First-principles data

Within DFT-r2SCAN, Au2 Cd1 Lu1 (Fm-3m) is found to have a volume per atom of 20 Å^3/atom.
Bi2 Rb1 (P63/mmc) was studied in DFT-PBE, where its ΔEf equals -0.3 eV per atom.